Computed values

[vdW-DF-cx] Zn4SnSi3P8 in C2 (remark: doubtful: it includes the strain energy of another functional's geometry): energy relative to the composition-weighted average of ZnSnP2 and ZnSiP2 in their I-42d forms = 12.8 meV/atom
[PET-OMAD-S (machine-learned potential)] Zn2SnSiP4 in C2: energy relative to the composition-weighted average of ZnSnP2 and ZnSiP2 in their I-42d forms = 8.131 meV/atom